Computed values

1. HgZn2SeTe2 (I-4m2, #119): PBE unit cell dimension a 4.372 Å, unit-cell parameter c 18.63 Å, mass density 6.205 g/cc, mean NN distance 2.640 Å
2. C14 TiZn2 (P63/mmc, #194), +1.5% biaxial strain parallel to (0001): PBEsol strain perpendicular to the (0001) plane -0.945 %
3. SnSF2 (P4/mmm, #123): r2SCAN density of states N(E) averaged over approximately EF ± 0.2 eV 0.737 states/eV per atom, mean Fermi speed 1.604 10⁵ m/s, GH 38.15 GPa, VRH Young's modulus 96.74 GPa, single-crystal elastic constant C11 198.1 GPa, single-crystal elastic constant C12 8.31 GPa
4. NbMoIrAg (Pmm2, #25): PBE (remark: doubtful) mean Fermi speed 3.729 10⁵ m/s